Calculated properties

Crystal, Space group, Method, Cd4S2SeTe–Zn4S2SeTe mixing energy (Pm endmembers as reference) [meV/atom]
ordered Zn0.5Cd0.5S0.5Se0.25Te0.25, "Pm, #6", Stillinger-Weber (force field), 11.23